Computed values

formula, symmetry, functional, K_0 [GPa]
CoHfO3, R-3, r²SCAN+U, 175
NaInI3, "R-3, No. 148", r²SCAN+rVV10, 12
In2V2O7, "Fd-3m, No. 227", r²SCAN, 213
Li4Co2Al5, "Cmcm, No. 63", r²SCAN, 57
NaSr3Be3(BO3)3F4, "R3m, No. 160", r²SCAN, 83
Li2CdSiSe4, "P21, No. 4", r²SCAN+rVV10, 36
MoTeO6, "R-3, No. 148", r²SCAN+U, 80
CsRaBiTeO6, R-3m, GGA-PBEsol, 117